Sn3GeSe4S4 (P1) / DFT (LDA) (remark: doubtful: it includes the strain energy of another functional's geometry) / energy of mixing from GeSeS and SnSeS in the Pc structure: -0.134 meV/atom